At the level of a mean-field microkinetic model on optB88-vdW//rev-vdW-DF2 (worse than guessing on published processes), thermal ALD of Ni on Ni(111) from Ni(acac)2, then CH3CH2I, then H2 (doses: 10 Pa for 2 s then 100 Pa for 10 s then 100 Pa for 10 s, with 5 s purges, acac: acetylacetonate) (remark: this model missed its lab check; the model has no sink for the precursor's carbon, so any that stays limits growth; self-limited growth) shows a net Ni gain per ALD cycle at a substrate temperature of 200 °C of 0.64 atoms/nm², a net Ni gain per ALD cycle at a substrate temperature of 300 °C of 1.7 atoms/nm² and a net Ni gain per ALD cycle at a substrate temperature of 400 °C of 1.7 atoms/nm².
At the level of a mean-field microkinetic model on rev-vdW-DF2 (worse than guessing on published processes), Ni(Me-amd)2/SiH$_3$N(CH$_3$)$_2$ thermal ALD of NiSi on Ni/Si-terminated NiSi(010) (b < a < c setting) (doses: 10 Pa for 2 s then 100 Pa for 10 s, with 5 s purges, Me-amd: N,N'-dimethylacetamidinate) (remark: this model missed its lab check; growth from the precursor alone may be false; the precursor already loosens a ligand as it lands; the model has no sink for the precursor's carbon, so any that stays limits growth; saturation is unsure, as dense layers rebuild the surface; by-products leave only because the model's crowding weakens their binding; self-limited growth, with solid Si3N4 favoured; not yet steady) shows a net Ni gain per ALD cycle at a substrate temperature of 100 °C of 1.6 atoms/nm² and a net Si gain per ALD cycle at a substrate temperature of 100 °C of 1.9 atoms/nm².